## ZrSn3S7Se in #160
PET-OMat-S (machine-learned potential) results
E_f: -0.62 eV per atom

## Cu6MgAl in #187, lattice fixed to that of Cu6ZnAl
LDA results
calculated band-gap energy: 0.00 eV

## SnHfGe2O7 in #5
DD-RSH-CAM results
calculated band-gap energy: 5.05 eV

## CaCu2GaAl in #119
HSE06 results
volume: 18.1 Å³/atom

## TiMnGa2 in P4/mmm
LDA results
magnetic moment: 0.65 Bohr magnetons per atom

## IrAsTe in #31, +2% biaxial (100) strain at constant perpendicular cell length
r2SCAN results
remark: doubtful: the gap is so narrow that the bands may be crossed or inverted
calculated Eg (direct): 1.432 eV

## VNbWC3 in I4mm, +1.5% uniaxial strain along [100]
PET-MAD-S 1.6 (machine-learned potential) results
volume: 10.3 Å³/atom

## Li2Ga2SSe3 in #5
SevenNet-0 (machine-learned potential) results
remark: without LO-TO splitting
highest phonon wavenumber at q = 0 (without LO–TO splitting): 305 1/cm